Computed values

Formula & Symmetry & Theory & Remark & Result \\
\hline
tetragonal Zr$_6$CN$_2$ & #136 & r²SCAN, for the best-conducting or the mean polarisation & above a zero of ε1 at 1.67 eV that is too damped to count & ħω_p of the lowest plasmon (most conductive polarisation or polarisation average) 15.98 eV \\
ZnBe3Te4 & R3m & r²SCAN & - & formation energy per atom -0.47 eV atom⁻¹ \\
orthorhombic TiW & #65 & GGA-PBEsol & - & D$_{calc}$ 12.30 g/cc; energy relative to the most stable decomposition products 46 meV atom⁻¹; electronic DOS g(E$_F$) 1.42 per eV per atom \\
orthorhombic ErNiSn & #62 & linear response in r²SCAN & - & electron-phonon coupling constant λ 0.394 \\